Computed values

Si: the Si(001) surface with 1 B, 1 Cl and 4 H added, structure 85102e was studied in PBEsol, where its ΔE vs. initial structure equals -3.95 eV.

HfO2: polar orthorhombic HfO2 with 1 Sr and 2 H added, and 1 Hf and 1 O removed, in charge state +1, structure bf0c77 was studied in r²SCAN, where its ΔE vs. initial structure equals -1.41 eV.